Calculated properties

crystal & system & theory & remark & log10 of net reaction events per site per second at 150 °C, disregarding competing reactions & log10 of net reaction events per site per second at 250 °C, disregarding competing reactions & log10 of net reaction events per site per second at 350 °C, disregarding competing reactions \\
\hline
a-Al$_2$O$_3$ (7.2 OH/nm²) & reaction O-H* + Hf(NMe2)4 → O-Hf(NMe2)3* + HNMe2 (Hf(NMe2)4 = tetrakis(dimethylamido)hafnium) at a full inhibitor layer of bis(dimethylamino)dimethylsilane (bound by SiMe2(NMe2)2 + H* → SiC4H12N* + C2H7N; 1.8 per nm²), 10 Pa gas pressure, 1.11 nm² cell & transition-state theory on ωB97M-V//r²SCAN+rVV10 & not checked against measurements; from a constrained structure, not a true saddle; one patch of a glass that a learned potential made; the slab has a lower form; the top may be a constrained point on the way into the layer; with estimated vibrations & -2.6 & -3.4 & -4.0 \\
bare Cu(100) & reaction Ru(EtCp)2 → C14H17Ru* + H* (by C-H scission; Ru(EtCp)2 = bis(ethylcyclopentadienyl)ruthenium) at a full inhibitor layer of butanethiol (bound by BuSH → C4H9S* + ½ H2; 5.9 per nm²), 1.01 nm² cell, gas at 10 Pa & transition-state theory on optB88-vdW//r²SCAN+rVV10 & not checked against measurements; a surface atom is drawn up, over an unknown barrier; crowded by its periodic images; from a constrained structure, not a true saddle; its electronic state is in doubt; the final products' energy is unknown; with estimated vibrations & -39.4 & -32.0 & -26.9 \\